DFT results

Compound & Space group & Case & Functional & Result & observed \\
\hline
diamond-cubic germanium & - & - & DFT-r2SCAN & calculated minimum direct energy gap 0.371 eV & - \\
4H-carborundum & - & - & PBE+D3 & hole conductivity effective mass (directional harmonic mean) 0.627 m_e & hole mass 1 m_e (4H, density-of-states) \\
TaS$_{2}$ (tantalum disulphide) & - & two-dimensional crystal, strained +1.5% along both in-plane axes & DFT-PBE & softest optical mode frequency at q = 0 (negative if unstable) 209.6 cm-1 & - \\
Ca$_{3}$SeTe$_{2}$ & P$\bar{6}$m2 & - & DFT-PBEsol & hole conductivity effective mass (directional harmonic mean) 0.426 m_e; G$_{VRH}$ 24.99 GPa; Young's modulus (Voigt–Reuss–Hill average) 62.76 GPa; C$_{11}$ 72.08 GPa; C$_{12}$ 27.57 GPa & - \\
In2AlGaO6 & R3 & - & HSE06@PBE & calculated electronic band gap 3.38 eV & - \\
CoMg$_{5}$O$_{6}$ & P3m1 & - & rigid-ion Morse (force field) & G$_{VRH}$ 29.37 GPa; Young's modulus (Voigt–Reuss–Hill average) 81.27 GPa; C$_{11}$ 171.1 GPa; C$_{12}$ 114.6 GPa; C$_{13}$ 101.8 GPa; C$_{33}$ 114.7 GPa & - \\
ordered Mg$_{0.5}$Zn$_{0.5}$O & P3m1 & - & DFT-PBE & E$_{form}$ -2.02 eV per atom & - \\
Se (elemental selenium) & Pm$\bar{3}$m & +3.6% isotropic strain within the (001) plane & DFT-PBE & DOS within ~0.2 eV of E$_{F}$ 0.567 states/eV per atom; avg. in-plane stress (+ = tension) 3.880 GPa & - \\
Sc$_{2}$InN$_{3}$ & Immm & uniaxially strained by -3% along [010], zero transverse strain & DFT-PBE & mean NN distance 2.222 Å; minimum first-shell distance around In 2.225 Å; maximum distance from In to its first-shell neighbors 2.361 Å & - \\
Fe$_{3}$CoB$_{4}$ & Pm & uniaxial strain ε = +2% along [001] & DFT-r2SCAN & V/N 8.0 Å^3/atom & - \\
ordered Sb$_{2}$S$_{1.5}$Te$_{1.5}$ & C2/m & -1% isotropic strain within the (001) plane & PET-OMat-S+D3(BJ) (machine-learned potential) & V/N 28.0 Å^3/atom & - \\
Li2MgMn3O8 & R-3m & -1.6% biaxial strain in the (0001) plane & CHGNet 0.3.0 (machine-learned potential) & strain energy E$_{s}$ 3.577 meV per atom; avg. in-plane stress (+ = tension) -3.720 GPa & - \\